DFT results

trigonal Sn3S4Te2 (P3m1) / DFT-LDA / N(E) within ~0.2 eV of EF: 0.290 states/eV per atom
hexagonal Hf2InP (P6_3/mmc), (0001) plane strained biaxially by +1.5% / SCAN+rVV10 / N(E) within ~0.2 eV of EF: 0.300 states/eV per atom